Fe replacing Ga in ordered Ga₀.₁₂₅Al₀.₈₇₅N [Cm] (ordered phase of the alloy) was studied in r2SCAN, where its number of unpaired electrons in the +2 charge state equals 3, its number of unpaired electrons in the +1 charge state equals 4, its number of unpaired electrons in the 0 charge state equals 5, its number of unpaired electrons in the -1 charge state equals 4, its m_loc(Fe), q = +2, PAW-sphere projection equals 2.66 μ_B and its m_loc(Fe), q = +1, PAW-sphere projection equals 3.35 μ_B.
the θ-CuAl₂(110)/N (11.5 nm⁻²)/θ-CuAl₂(110) junction with Al termination below and Al₂ termination above (layers listed bottom to top, close-packed directions aligned) was studied in LAK + Landauer transport (remark: the same calculation in r2SCAN missed its lab check on sharp joins of pure metals; an idealized interface; may not be converged), where its RA equals 6.81 fΩ m², its average electron reflection coefficient equals 85.7 % and its specific Landauer conductance (per unit area) equals 0.1258 ×10¹⁵ S/m².
a Ge dangling-bond site (backing atoms Ge, Ge, O) with incorporated fluorine in the vicinity of the interface of Al₂O₃ with (001)-oriented Ge (0.2 Å inside the Ge from interface 2, where its bottom (001) surface meets Al₂O₃) was studied in HSE06 (remark: one site in one model), where its net spin moment of the cell at charge 0 equals 0.00 μ_B, its nearest-neighbour distance of the F atom (F–Ge), q = 0 equals 1.718 Å and its IAO charge on the fluorine atom (q = 0) equals -0.46 e.
Within r2SCAN ΔSCF on r2SCAN+rVV10 geometries, a surface Co atom (bonded to 7 Si, and to Zr of the adsorbate; 0.6 Å below the adsorbate-free surface's top heavy atom; one of 3 alike) beside reacted ZrCl4 (split into Cl3Zr (on Co and Si) and Cl (on Co and Si)) on clean CoSi₂(111) surface with Si–Co–Si trilayer termination (surface concentration Γ = 0.91 nm⁻²) (remark: its lab check passed, but had no case like this; other products may be lower) is found to have a Co 2p3/2 binding energy shift relative to the substrate peak of -0.13 eV, a Co 2p3/2 initial-state shift vs. the substrate line of 0.02 eV and a ΔBE_final(Co 2p3/2) vs. substrate peak of -0.15 eV.
MoSi2 [I4/mmm] (C11b structure, in shear on (001) along [100], other stresses relaxed) was studied in r2SCAN, where its strain along the plane normal under 28% shear equals 6.6 %.
RuCl on Al-terminated RuAl(100) with 5.6 I atoms per nm² preadsorbed (lateral cell area: 1.07 nm²) was studied in RPBE//rev-vdW-DF2 (remark: the same calculation in rev-vdW-DF2 missed its lab check on clean surfaces), where its formation energy w.r.t. Ru(s) + HCl(g) + H₂(g) equals 0.75 eV and its weakening of adsorption relative to the clean surface (positive if weaker) equals 1.42 eV.
A Ga atom (bonded to 4 O at 1.81 to 1.89 Å) (the lower in coupling of 2 such) in a-Ga-Zn-O (cation ratio Ga:Zn = 1:2) (pristine structure from quench run 1) was studied in r2SCAN (remark: such values missed their lab check; a learned potential made the glass; the sign means little, as η is near 1), where its ⁷¹Ga C_Q equals 9.8 MHz and its electric field gradient asymmetry parameter equals 0.97.
Within PBEsol, monoclinic P21/c ZrO₂ with 12.5% cation-site Gd doping and 3.12% of O sites vacant for charge compensation (epitaxially strained to the (111) plane of the polar phase at +2% biaxial strain, in its own lowest-energy orientation, single Zr₂₈Gd₄O₆₂ SQS) (remark: not checked against measurements) is found to have a min(apc, bpc, cpc) of 5.036 Å, a middle pseudocubic lattice parameter of 5.168 Å and a longest pseudocubic lattice parameter of 5.357 Å.
Within r2SCAN+rVV10, TaCl5 adsorbed on TiN(111), with a full layer of NH in the places of the next N (coverage 1.08 per nm², intact) (remark: an idealized termination) is found to have a smallest interatomic distance between non-bonded adsorbate Ta and surface H atoms of 3.21 Å and a largest change in d(Ta–Cl) from the free to the adsorbed molecule of 0.074 Å.
An O atom (bonded to 2 In and 2 Zn; 2.91 Å from the defect) at an O vacancy holding one H (charge +1; as H on metal; the missing O was bonded to 3 In and 1 Zn; nearest metals In at 2.0 Å, In at 2.4 Å, In at 2.5 Å, Zn at 2.9 Å and In at 3.4 Å) in amorphous indium gallium zinc oxide with an atomic ratio of In:Ga:Zn = 5:1:3 was studied in r2SCAN (remark: such values missed their lab check; a learned potential made the glass; the structure isn't a minimum in HSE06), where its nuclear quadrupole coupling constant C_Q of ¹⁷O equals 2.66 MHz and its electric field gradient asymmetry parameter equals 0.05.
Within r2SCAN+rVV10, the reaction Ti-O + H2O → Ti-OH + H-O of one molecule with one Ti-O bond in glassy SrTiO₃ (at one 1.78 Å bond picked as typical, with the attacked Ti bonded to 4 O, and the leaving O to 1 Ti and 3 Sr at angles of 99°, 108° and 133° to the bond, at the transition state) (remark: a learned potential made the glass; other bonds change too; the attacked bond doesn't fully break) is found to have an atoms-in-molecules (AIM) charge on the Ti undergoing attack of 2.17 e, a Bader charge of the leaving oxygen of -1.34 e, a net Bader charge on the reacting molecule's O of -1.38 e and a QTAIM charge of the transferred H atom of 0.61 e.
Within HSE06 (relaxed in HSE06), oxygen vacancy (V_O) in amorphous indium gallium zinc oxide with In:Ga:Zn = 1:1:4 (remark: a learned potential made the glass; not checked against measurements) is found to have a σ_sites of the minimum single-hop vacancy hopping barrier, q = +2 of 0.32 eV.
HI* dissociation to H* and I* on the Al-terminated Al₃Ti(110) surface was studied in r2SCAN+rVV10//rev-vdW-DF2 (remark: the same calculation in rev-vdW-DF2 missed its lab check; the saddle has no imaginary mode on a rigid slab; the top lies below the separated reactants or products), where its transition-state energy relative to the adsorbed reactant equals -0.01 eV and its apparent activation energy relative to the gas-phase reactant equals -0.29 eV.
Within r2SCAN + Boltzmann transport with a constant mean free path, La2CCl [R-3m] (r2SCAN structure) (remark: not checked against measurements) is found to have a transverse ordinary magnetoresistance Δρ/ρ0 (three-axis mean, B × mean free path = 100 T·nm) of 0.30 %, a transverse ordinary magnetoresistance Δρ/ρ0 (three-axis mean, B × mean free path = 1000 T·nm) of 17 %, an orbital Δρ∥/ρ0 averaged over three axes at Bℓ = 100 T·nm of 0.12 % and an orbital Δρ∥/ρ0 averaged over three axes at Bℓ = 1000 T·nm of 5.8 %.
Within PBEsol, the band of the bend of GeH bonded to Ge and two Si (2 modes per cell) at the reacting site after the step SnH4(g) → SnH3* + H* (at the two atoms of one dimer (bare Ge and bare Ge)) on otherwise H-terminated Si(001)-2×1 (A_cell = 2.4 nm²) (remark: not checked against measurements; the product may have lower forms) is found to have an out-of-plane IR intensity per cell of 0.7 km/mol.
aqueous Si-O scission with NH₃ as the etching species (Si(OH)₃-OSiH₃ cluster for SiO₂) (3 added explicit waters, c(etchant) = 1 mol/L, along the associative path) was studied in ωB97M-V/C-PCM//B3LYP-D4 (remark: this method missed its lab check; the change with temperature is unreliable), where its log₁₀(k_TST/s⁻¹) per bond (80 °C, [etchant] = 1 M) equals -6.0.
Within r2SCAN+rVV10, Mo(CO)6 adsorbed on native copper oxide modeled as Cu₂O(100) with 5.6 bridging OH nm⁻² (slab cell with a surface area of 1.43 nm²) (remark: not checked against measurements) is found to have an adsorption energy for molecular (undissociated) adsorption, negative if favorable of -0.56 eV.
interstitial H near the interface of SiO2 on the polar faces of 4H-SiC (1.2 Å into the amorphous SiO2 from interface 1, the Si face, (0001), of 4H-SiC against SiO2, bonded to 1 C at charge +2, bonded to 1 Si at charge -1) was studied in HSE06 (remark: one site in one model; includes a wider rearrangement of the stack; this method missed its lab check), where its defect level (0/-1) above EV of 4H-SiC equals 2.79 eV, its EC − ε(0/-1) of 4H-SiC equals 0.35 eV, its 0/-1 CTL referenced to the VBM of amorphous SiO₂ equals 5.02 eV and its CTL (0/-1) depth below the a-SiO₂ CBM equals 2.45 eV.
A pair made of Mg replacing Al and a H interstitial in alpha-Al₂O₃ (ground-state configuration in each charge state) was studied in r2SCAN (remark: the pair may not be bound; not checked against measurements), where its lowest principal value of the elastic dipole tensor for q = -2, EF = E_VBM (positive = expansive) equals -3.5 eV, its second-largest principal value of the elastic dipole tensor Pij at q = -2 with the Fermi level at the valence band edge (positive sign for expansion) equals 26.1 eV and its highest principal component of the elastic dipole tensor, P_max (charge state -2, Fermi level at the valence band maximum, positive for expansion of the host) equals 29.9 eV.
Within r2SCAN, Mn on the Al site at the coincidence interface between Al₃Sc(111) and O-terminated α-quartz SiO₂(0001) (solute occupying the most open Al site, one per 0.87 nm², surface cells matched 3:4, rotated by 30°, SiO₂ strained 1.7% and 1.7%) (remark: not checked against measurements; an idealized interface, with no sites tried inside the SiO2; the partner has distorted; a lower structure may exist) is found to have an impurity segregation energy with respect to a substitutional lattice site in bulk Al₃Sc (negative if bound) of 0.34 eV.
Within harmonic transition-state theory on RPBE//rev-vdW-DF2, the reaction Ir(EtCp)(cod)* → Ir(EtCp)* + cod* on Ir(111) precovered with 5.0 O per nm² (1.61 nm² cell, cod: 1,5-cyclooctadiene) (remark: the barrier may be too high, as the path starts above the reactants' lowest state; DFT didn't follow the whole path; may be too fast, as any rise to the separated fragments isn't counted) is found to have a log10 of the forward rate constant in s⁻¹ at 200 °C of -13.4, a log10 of the forward rate constant in s⁻¹ at 300 °C of -8.8 and a log10 of the forward rate constant in s⁻¹ at 400 °C of -5.5.
Within HSE06 ΔSCF on r2SCAN geometries, Al on Ga's site next to a vacancy of O in InGaZnO4 [P2/m] (Ga and Zn ordered in rows, charge 0, on the O site with 2 Ga at 1.88 to 2.15 Å and 2 Zn at 1.97 Å, atom: Al with 4 O at 1.76 to 1.78 Å, part of the defect) (remark: such values missed their lab check, which had only other elements) is found to have an Al 2p BE shift referenced to the aluminum-on-gallium defect with charge 0 of -0.18 eV.
Within r2SCAN (VASP), Cd on Au's site at the intrinsic stacking fault on (111) in Au [Fm-3m] (remark: not checked against measurements) is found to have an E_seg at the site nearest the fault plane, negative for binding of -0.040 eV.
Within ωB97X-D3(BJ), gaseous Ir(CO)(PMe3)⁺ (singlet, cation of: carbonyl(trimethylphosphine)iridium) is found to have a center-to-ligand Ir-C separation of 1.795 Å, an interatomic distance d(Ir-P) of 2.191 Å and a C–Ir–P interatomic angle of 89 deg.
w-Al₀.₆₇Sc₀.₃₃N:Gd with Gd at 2.08% of cation sites (single-domain, fully relaxed Al₃₁Sc₁₆GdN₄₈ supercell, one special quasi-random structure) was studied in PBEsol (remark: not checked against measurements), where its piezoelectric stress constant e33 equals 2.71 C/m2, its piezoelectric stress constant e31 equals -0.75 C/m2, its piezoelectric stress constant e15 equals -0.26 C/m2 and its substrate-clamped piezoelectric coefficient (e31,f) equals -2.71 C/m2.
The (110) face of Al₃Ta [I4/mmm] (D022 structure, 16.3 Å slab, relaxed in the 1×1 cell, cut between atomic planes 1.36 Å apart, with Al outermost on one side and Ta and Al on the other, on the side cut with Al outermost, for the Ta atom 1.23 Å below the outermost atom) was studied in r2SCAN, where its outward relaxation relative to the bulk-terminated position equals 0.01 Å, its displacement parallel to the surface from the ideal bulk site equals 0.00 Å, its QTAIM atomic charge equals -0.84 e and its d_min(Ta-Al) equals 2.716 Å.
Within TASK, O_i point defect near the interface of a-HfO₂ on a-In₃GaZn₂O₈ (0.4 Å into the amorphous In3GaZn2O8 from interface 1, bonded to 1 Hf + 1 O + 2 Zn at charge 0, bonded to 2 In + 2 Zn at charge -2) (remark: one site in one model; shallow levels aren't counted) is found to have a stable charge state at the VBM of amorphous In₃GaZn₂O₈ of 0.00 e and a defect charge state with the Fermi level at the conduction band edge of amorphous In₃GaZn₂O₈ of -2 e.
Within PBEsol ΔSCF on r2SCAN+rVV10 geometries, a C atom (in C4H10Ga; bonded to 2 H, C and Ga, and to W of the surface) of reacted GaEt3 (split into C4H10Ga (on W) and C2H5 (on W)) on bare W(110) surface (surface concentration Γ = 0.88 nm⁻²) (remark: its lab check passed, but had no case like this; other products may be lower) is found to have a C 1s BE (vs. EF, one-point calibration to experiment) of 283.76 eV.
the gas-phase reaction WCl4 + H2 → WHCl3 + HCl was studied in transition-state theory on r2SCAN-D4//PBE0-D3(BJ) (remark: not checked against measurements; oxidative addition wasn't searched), where its log10 of the pseudo-first-order rate constant in s⁻¹ at 100 Pa of co-reactant and 200 °C equals -7.6, its log10 of the pseudo-first-order rate constant in s⁻¹ at 100 Pa of co-reactant and 300 °C equals -5.3 and its log10 of the pseudo-first-order rate constant in s⁻¹ at 100 Pa of co-reactant and 400 °C equals -3.8.
Within harmonic transition-state theory on optB88-vdW//rev-vdW-DF2, the reaction MoCl5* → MoCl4* + Cl* on Mo(110) precovered with 3.6 CH3 per nm² (1.12 nm² cell) (remark: the same calculation in rev-vdW-DF2 missed its lab check on clean surfaces' barriers; the saddle has no imaginary mode on a rigid slab; the layer rearranges into a higher form than its reference, and a lower one may exist; may be too fast, as any rise to the separated fragments isn't counted) is found to have a log10(reaction probability per collision from the gas) at 300 °C, site blocking by the layer ignored of 0.0.
Si (Fd-3m) doped with 0.463 at.% substitutional Al (2.3×10²⁰ cm⁻³) (neutral dopants on a regular lattice, r2SCAN cell of the dopant-free crystal) was studied in r2SCAN (remark: not checked against measurements), where its change in the Fermi level's distance below the VBM on including SOC (rigid bands of the undoped host holding as many holes) equals 0.015 eV.
N on O's site in amorphous In-Ga-Zn oxide (In:Ga:Zn = 1:2:1) was studied in HISS (remark: a learned potential made the glass; not checked against measurements, and a related check on crystals missed; a single hole may be bound too weakly), where its standard deviation over sites of the Fermi level at which charge states +1 and 0 have equal formation energy equals 0.62 eV, its standard deviation over sites of the Fermi level at which charge states 0 and -1 have equal formation energy equals 0.44 eV, its standard deviation over sites of the (+1/0) transition level above the valence band maximum equals 0.61 eV and its standard deviation over sites of the (0/-1) transition level above the valence band maximum equals 0.47 eV.